DFT results

Calculations on the tetragonal (P42/nmc) phase of ZrO2 doped with Ba on 6.25% of cation sites, with 3.12% of the O sites vacant for charge compensation (εxx = εyy = -2% referred to the polar phase's (001) plane, this phase's own lowest-energy orientation, one SQS realization, Zr30Ba2O62) with HSE06 on r2SCAN+rVV10 geometries (remark: not checked against measurements; the tetragonal cell is distorted, and is tetragonal only on average) yield a computed bandgap energy (counting any defect levels) of 5.33 eV.